First-principles data

At the rev-vdW-DF2 level, an ordered monolayer of the silanetriol C8H20O3Si (O-H* + R-Si(OH)3 → O-Si(OH)2R* + H2O, R = octyl) on Si(111), with one OH on each top Si atom (remark: this kind of calculation missed its lab check; the silanes aren't cross-linked) shows a most favorable packing density by energy per molecule (3.13 or 3.91) of 3.13 molecules/nm².
According to dielectric-dependent r2SCAN hybrid on r2SCAN geometries, tin on the silicon sublattice at the Si core of a basal 90° Shockley partial in SiC (space group P6_3mc) (4H polytype, Burgers vector 1/3⟨1-100⟩, line along ⟨11-20⟩, glide plane (0001), core structure: glide set, with the single-period reconstruction, one defect per 12.3 Å of line) (remark: the same calculation in r2SCAN missed its lab check in Si) has a binding energy to the dislocation in charge state 0 (positive = attractive) of 0.83 eV.
According to r2SCAN ΔSCF on HSE06 geometries, a C atom (bonded to 1 O at 1.52 Å and 3 Si at 1.89 to 1.93 Å; 2.1 Å from the defect's centre; 0.3 Å into the 4H-SiC from the interface) at interstitial H (charge +1; 1.3 Å into the amorphous SiO2 from the interface) in a stack of SiO2/4H-SiC(1-100) (remark: atoms' shifts narrowly missed their lab check; one small model of the interface) has a defect-induced shift in the C 1s binding energy of the same atom of 1.17 eV.
At the PBEsol on HSE06 geometries level, Si on Hf's site next to Si on Hf's site in HfZrO4 (space group Pc) (polar orthorhombic phase, Hf and Zr in alternate (001) planes, charge -1, spin 1/2, about C1 symmetry, nucleus: Zr with 8 O at 2.15 to 2.62 Å, with the most spin) (remark: hardly checked against measurements for such a metal; this charge is never the stable one; the orbital term is left out, and may be large; the isotropic part lacks core polarization) shows an axial hyperfine parameter b of ⁹¹Zr (defined by A∥ = a + 2b) of -17.1 MHz.
According to r2SCAN meta-GGA, Ti substituting for Zr in baddeleyite (ZrO2) (total magnetization (μB): 0 for q = 0, 1 for q = -1) (remark: the host also self-traps holes; such values missed their lab check) has a full width at half maximum of the emission band at 0 K for hole capture at charge -1 of 0.54 eV.
At the DD-PBE0 on HSE06 geometries level, a Rh interstitial defect in corundum (Al2O3) (q = 0, S = 1/2, approximately C1 symmetry) shows a combined contribution of all aluminum atoms to the net spin magnetisation of -0.03 electrons, a combined contribution of all oxygen atoms to the net spin magnetisation of 0.20 electrons and a combined contribution of all rhodium atoms to the net spin magnetisation of 0.82 electrons.
At the r2SCAN with HSE06 band edges level, Rh substituting for Zn in ordered Mg0.125Zn0.875Se (space group F-43m) (chemically ordered alloy, 4b position with a first shell of 4 Se at a mean radius of 2.47 Å, growth most favourable to this defect, μ − μ_element = -0.02 eV for Rh and -0.85 eV for Zn) (remark: the defect may not keep this charge in a larger cell; not checked against measurements) shows a formation energy (charge +3, Fermi level at VBM) of 1.13 eV.
According to HSE06 hybrid DFT, Ag substituting for Zn complexed with F substituting for O in wurtzite ZnO (minimum-energy configuration at every charge state) (remark: not checked against measurements) has an Ω_rel for q = +1 with EF at the valence-band maximum of 11.3 Å³, a relaxation volume for q = +1, EF at the CBM of 13.9 Å³, a slope of defect formation energy vs. (001) biaxial tensile strain, charge state +1, Fermi level at VBM of -187 meV/%, a lowest slope of formation energy vs. tensile strain among defect orientations, uniaxial stress along [100], charge +1, Fermi level at the valence band maximum of -80 meV/% and a max. dE_f/dε over orientations (uniaxial stress ∥ [100], tensile ε > 0, q = +1, EF = E_VBM) of -39 meV/%.
According to RPBE//rev-vdW-DF2, the reaction Ni(iPr-dad)2* → Ni(CH3CH(CH3)NCHCHNC(CH3)CH3)(iPr-dad)* + H* on Ni/Si-terminated NiSi(111) precovered with 3.9 Cl per nm² (1.54 nm² cell, iPr-dad: 1,4-diisopropyl-1,4-diazabutadiene) (remark: the layer rearranges into a higher form than its reference, and a lower one may exist; the search may have missed a lower arrangement of the layer; any barrier to entering the layer is left out) has an apparent activation barrier, referenced to the gas-phase reactant of 1.65 eV.
According to r2SCAN+rVV10, the reaction Sn-O + NH3 → Sn-NH2 + H-O of one molecule with one Sn-O bond in ZnSnO3 in the amorphous state (at one 1.96 Å bond picked for a low transition state, with the attacked Sn bonded to 5 O, and the leaving O to 1 Sn and 2 Zn at angles of 110° and 112° to the bond, before the molecule comes) (remark: a learned potential made the glass) has a net Bader charge of the tin atom under attack of 2.46 e and a q_Bader(leaving O) of -1.24 e.
At the CCSD(T)//ωB97X-D3(BJ) level, the gas-phase oxidative addition Pt(CH3)2(CO) + SiH2Cl2 → Pt(SiH2Cl)(CH3)2Cl(CO) (remark: the same calculation in ωB97M-V missed its lab check on transition metals' reaction enthalpies) shows an enthalpy of reaction at 298 K of -45.1 kJ mol⁻¹.
At the ωB97M-V/C-PCM//B3LYP-D4 level, the aqueous cleavage of the Mo-O bond of MoO2(OH)-OMoO2OH (a cluster model of MoO3) by H3PO4 (1 further explicit water, etchant at 1 mol/L, a path on which the metal first binds the new group) (remark: this method missed its lab check; the change with temperature is unreliable; the metal has fewer neighbors than in many solids, so may react far more easily than its film; the metal may hold too few waters; ωB97M-V's barriers on metals are below measured ones; forms with a further bridge, which can be much lower, were left out) shows a common logarithm of the transition-state theory (TST) rate per bond per second in 1 molar etchant at 80 °C of 5.7 and a common logarithm of the transition-state theory (TST) rate per bond per second in 1 molar etchant at 160 °C of 7.2.
At the r2SCAN meta-GGA level, Te substituting for As complexed with an Al monovacancy in zinc blende AlAs (space group F-43m) (minimum-energy configuration at every charge state) (remark: not checked against measurements) shows an Ω_rel for q = -1 with EF at the valence-band maximum of -0.3 Å³, a relaxation volume for q = -1, EF at the CBM of 2.9 Å³, a biaxial strain coefficient of the defect formation energy ((001) plane, tensile positive), lowest value over all orientations, charge state -1, Fermi energy at the valence-band edge of -12 meV/%, a maximum dE_f/dε over defect orientations for biaxial tensile strain in the (001) plane, q = -1, EF at the VBM of 8 meV/%, a lowest slope of formation energy vs. tensile strain among defect orientations, uniaxial stress along [110], charge -1, Fermi level at the valence band maximum of -27 meV/% and a max. dE_f/dε over orientations (uniaxial stress ∥ [110], tensile ε > 0, q = -1, EF = E_VBM) of 18 meV/%.
According to rev-vdW-DF2, Pt substituting for one Ti atom at a depth of 0.8 Å in Si/Ti-terminated TiSi(210) (axes b < c < a) has a Pt height above the topmost atoms of the clean surface of -0.94 Å, an off-center displacement of Pt of 0.11 Å, a closest platinum–silicon contact distance of 2.43 Å, a QTAIM charge of Pt of -1.09 e and a maximum host-atom displacement of 0.07 Å.
According to HSE06 ΔSCF on r2SCAN geometries, an O atom (of a hydroxyl; neighbours Ga at 1.98 Å (which has 5 O), Ga at 2.01 Å (5 O); H at 0.970 Å; 0.97 Å from the defect) at interstitial H (charge -1; as a hydroxyl; nearest metals Ga at 2.4 Å, Ga at 2.5 Å, Ga at 2.8 Å, Ga at 3.0 Å and Ga at 3.0 Å) in amorphous Ga2O3 (remark: a learned potential made the glass; metals trap two of the electrons; includes a lasting rearrangement of the glass; without the cell's charged background, about 0.2 eV higher per unit of positive charge) has an O 1s BE shift vs. mean O BE of the defect-free film of 0.46 eV.
According to HSE06 on r2SCAN geometries, an O atom (neighbours Ga at 1.93 Å (which has 5 O), In at 2.05 Å (5 O), In at 2.15 Å (5 O); 2.51 Å from the defect) at an O vacancy with one H 2.5 Å away (charge -1; as H on metal; the missing O was bonded to 2 In, 1 Ga and 1 Zn; the metals nearest to the vacant site are In at 1.6 Å, Ga at 1.7 Å, Zn at 2.3 Å, In at 2.6 Å and In at 3.5 Å) in a-In–Ga–Zn–O with cation ratio In:Ga:Zn = 2:3:1 (remark: such values missed their lab check; a learned potential made the glass; metals trap two of the electrons, and in HSE06 such forms are almost never as stable as charge +1) has a ¹⁷O quadrupolar coupling constant C_Q of 5.77 MHz and an asymmetry parameter η of the electric field gradient tensor of 0.20.
According to LAK on r2SCAN geometries, an In atom (bonded to 5 O; 3.75 Å from the defect) at an O vacancy holding one H (charge +1; as H on metal; the missing O was bonded to 4 In; nearest metals In at 2.0 Å, In at 2.2 Å, In at 2.2 Å, In at 2.3 Å and Ga at 3.3 Å) in amorphous In-Ga-Zn oxide (In:Ga:Zn = 3:2:1) (remark: such values missed their lab check, which had only other elements; a learned potential made the glass) has a ¹¹⁵In quadrupolar coupling constant C_Q of 250 MHz.
According to transition-state theory on r2SCAN+rVV10, the reaction N-H* + Ni(acac)2 → N-Ni(acac)* + Hacac (first ligand exchange) on β-Si3N4(0001) surface with 6.0 NH2/nm² and 6.0 NH/nm² (slab model with a 1.50 nm² lateral cell) (remark: this method missed its lab check on barriers; a spin crossing wasn't calculated; the products lie above the transition state) has a log10(k/s⁻¹) from the adsorbed state at 100 °C of -11.8, a log10(k/s⁻¹) from the adsorbed state at 200 °C of -6.6, a log10(k/s⁻¹) from the adsorbed state at 300 °C of -3.2 and a log10(k/s⁻¹) from the adsorbed state at 400 °C of -0.8.
At the r2SCAN meta-GGA level, Pt on Mg's site in MgO (space group Fm-3m) (net spin 2 μB at charge 0 and 1 μB at charge -1) (remark: such barriers missed their lab check, and real ones can be far lower) shows a Marcus barrier for electron capture in charge state 0 of 0.00 eV, a classical barrier for hole capture at charge state -1 (configuration-coordinate diagram) of 1.53 eV and a Marcus hole-capture barrier, q = -1 of 1.25 eV.
At the rev-vdW-DF2 level, Zr(C2H5)F3 on aluminum-terminated D0₂₃-structured ZrAl3(110) shows a d_min(Zr–Al), adsorbate Zr to surface Al of 2.90 Å, a shortest Zr(adsorbate)–Zr(surface) bond length of 2.91 Å, a d_min(C–Al), adsorbate C to surface Al of 2.22 Å, a d_min(F–Al), adsorbate F to surface Al of 1.89 Å, a Zr–C bond distance in the adsorbate of 2.41 Å and a r(C–C) within the adsorbate of 1.54 Å.
According to DFT-LDA, Pca2₁ ZrO2 with 3.12% V on cation sites and 1.56% N on anion sites (unstressed, disorder represented by a single Zr31VO63N quasirandom cell) has a ⟨ε^S⟩, static relative permittivity of 26.7, a κ along the long axis a (static, fixed strain) of 22.4, a constant-strain static dielectric constant, b-axis component of 28.6 and a static dielectric constant parallel to the polarization axis c at constant strain of 29.0.
According to r2SCAN+rVV10, the band of the Si-O stretch of OH bonded to Si (mixed with the bend of OH bonded to Si; motion of the slab's own bonds; 5 modes per cell) at the reacting site before the step O-H* + HfCp(NMe2)3 → O-Hf(NMe2)3* + CpH on SiO2(101) (α-cristobalite, 4.9 single silanols/nm²) (computational cell 1.6 nm² in area) (remark: such values missed their lab check in r2SCAN+rVV10) has an intensity-weighted mean harmonic frequency of 915 1/cm and a harmonic vibrational frequency upon H-to-D isotopic substitution of 873 1/cm.
At the HSE06 on r2SCAN geometries level, an O atom (bonded to 2 In and 1 Ga; 3.96 Å from the defect) at an O vacancy holding one H (charge -1; as H on metal; the missing O was bonded to 3 In and 1 Zn; nearest metals In at 2.0 Å, Zn at 2.2 Å, In at 2.3 Å, In at 2.3 Å and Ga at 3.0 Å) in amorphous In-Ga-Zn oxide (In:Ga:Zn = 3:1:1) (remark: such values missed their lab check; a learned potential made the glass; it may ionize in a larger cell; metals trap two of the electrons, and in HSE06 such forms are almost never as stable as charge +1; includes a lasting rearrangement of the glass) shows a ¹⁷O quadrupolar coupling constant C_Q of 4.89 MHz.
According to DD-PBE0 on HSE06 geometries, In substituting for Hf complexed with a Li interstitial defect in m-HfO2 (charge +1, spin 1/2, about C1 symmetry, nucleus: Hf with 7 O at 2.05 to 2.24 Å, 3.56 Å from the atom with the most spin) (remark: the isotropic part lacks core polarization) has a ¹⁷⁷Hf Fermi contact hyperfine interaction of -11.6 MHz and a ¹⁷⁷Hf anisotropic hyperfine parameter b (A∥ = a + 2b) of -0.45 MHz.